Formula; Space group; Case; Functional; Remark; EA [eV]
CaRu₂O₆; No. 162; (11-20) facet, t_film = 5.2 Å; r2SCAN+D3(BJ); -; 4.50
ordered In₀.₂Ga₀.₈P; No. 119; (100) facet, t_film = 3.9 Å; r2SCAN; -; 3.62
CdZn₂S₃; No. 160; (11-20) facet, t_film = 7.8 Å; r2SCAN+D4; -; 3.66
TiCl₂; No. 12; atomically thin sheet, number of layers: 1; LDA; -; 4.53
RbHS; P21/m; (010) surface, 20.2 Å film; HLE17; -; 1.69
Pb₂CdSTe₂; No. 164; (11-20) facet, t_film = 8.7 Å; HSE06; -; 3.63
Zn₅SSe₂Te₂; No. 119; (100) facet, t_film = 6.1 Å; r2SCAN+D4; -; 3.52
Na₂CrO₄; No. 121; (100) facet, t_film = 5.5 Å; HSE12s; -; 2.77
TlO₃Cl; No. 160; (11-20) facet, t_film = 8.9 Å; HSEsol; -; 2.28
double perovskite Ba₂CaTeO₆; -; (110) facet, t_film = 11.8 Å; BLYP; -; 2.70
Pt4S3Se5; -; sheet; HSE06; doubtful; 4.16
BaGaSbF; No. 129; (100) facet, t_film = 9.6 Å; HSE06; -; 3.02